DFT results

calcium zinc nitride (CaZn2N2) (P-3m1, no. 164) | AFQMC on cohesion (with the RPA's size correction) | cohesive energy from auxiliary-field quantum Monte Carlo: 3.38 eV per atom | ratio of the correlation contribution to the total cohesive energy: 56 %
lithium silver fluoride (LiAgF4) (C2/m, no. 12) | AFQMC on cohesion (with the RPA's size correction) | cohesive energy from auxiliary-field quantum Monte Carlo: 3.04 eV per atom | ratio of the correlation contribution to the total cohesive energy: 48 %
B4C (boron carbide) (Cm, no. 8) | AFQMC on cohesion (with the RPA's size correction) | cohesive energy from auxiliary-field quantum Monte Carlo: 6.43 eV per atom | ratio of the correlation contribution to the total cohesive energy: 26 %; vs measured: B4C (R-3m): cohesive energy 3020 kJ/mol
AgCaSeF (P4/nmm, no. 129) | AFQMC on cohesion (with the RPA's size correction) | cohesive energy from auxiliary-field quantum Monte Carlo: 4.18 eV per atom | ratio of the correlation contribution to the total cohesive energy: 33 %
magnesium zinc nitride (Mg2ZnN2) (I4/mmm, no. 139) | AFQMC on cohesion (with the RPA's size correction) | cohesive energy from auxiliary-field quantum Monte Carlo: 3.40 eV per atom | ratio of the correlation contribution to the total cohesive energy: 53 %
KTlO2 (R-3m) | AFQMC on cohesion (with the RPA's size correction) | cohesive energy from auxiliary-field quantum Monte Carlo: 3.38 eV per atom | ratio of the correlation contribution to the total cohesive energy: 60 %
SbAs3 (R3, no. 146) | AFQMC on cohesion (with the RPA's size correction) | cohesive energy from auxiliary-field quantum Monte Carlo: 2.79 eV per atom | ratio of the correlation contribution to the total cohesive energy: 85 %
α-TeO2 (P41212) | AFQMC on cohesion (with the RPA's size correction) | cohesive energy from auxiliary-field quantum Monte Carlo: 3.66 eV per atom | ratio of the correlation contribution to the total cohesive energy: 68 %; vs measured: cohesive energy 3.57 eV per atom (heats of formation)
BaAs2O6 (P-31m, no. 162) | AFQMC on cohesion (with the RPA's size correction) | cohesive energy from auxiliary-field quantum Monte Carlo: 4.70 eV per atom | ratio of the correlation contribution to the total cohesive energy: 51 %
cubic antiperovskite K3OCl | AFQMC on cohesion (with the RPA's size correction) | cohesive energy from auxiliary-field quantum Monte Carlo: 2.91 eV per atom | ratio of the correlation contribution to the total cohesive energy: 41 %
CdSb2O6 (P-31m, no. 162) | AFQMC on cohesion (with the RPA's size correction) | cohesive energy from auxiliary-field quantum Monte Carlo: 4.09 eV per atom | ratio of the correlation contribution to the total cohesive energy: 53 %
TlF3 (thallium(III) fluoride) (R-3c, no. 167) | AFQMC on cohesion (with the RPA's size correction) | cohesive energy from auxiliary-field quantum Monte Carlo: 3.10 eV per atom | ratio of the correlation contribution to the total cohesive energy: 42 %
cubic perovskite strontium germanate | AFQMC on cohesion (with the RPA's size correction) | cohesive energy from auxiliary-field quantum Monte Carlo: 5.27 eV per atom | ratio of the correlation contribution to the total cohesive energy: 40 %
CdCN2 (cadmium cyanamide) (R-3m, no. 166) | AFQMC on cohesion (with the RPA's size correction) | cohesive energy from auxiliary-field quantum Monte Carlo: 4.52 eV per atom | ratio of the correlation contribution to the total cohesive energy: 44 %
CsSbBr6 (R-3, no. 148) | AFQMC on cohesion (with the RPA's size correction) | cohesive energy from auxiliary-field quantum Monte Carlo: 2.41 eV per atom | ratio of the correlation contribution to the total cohesive energy: 51 %
lithium cadmium oxide (Li4CdO3) (R-3m, no. 166) | AFQMC on cohesion (with the RPA's size correction) | cohesive energy from auxiliary-field quantum Monte Carlo: 3.77 eV per atom | ratio of the correlation contribution to the total cohesive energy: 37 %